When LiTaO3 [R3c] (LiNbO3-type structure, in tension along [10-11], other stresses relaxed) is calculated with r²SCAN (remark: past the first instability in r2SCAN), the minimum Li–O distance at maximum stress among atoms that are neighbors in the unstrained crystal is 2.01 Å, the d_max(Li–O) at peak stress over pairs that are neighbors at zero strain is 3.62 Å, the minimum Ta–O distance at maximum stress among atoms that are neighbors in the unstrained crystal is 1.83 Å and the d_max(Ta–O) at peak stress over pairs that are neighbors at zero strain is 2.42 Å.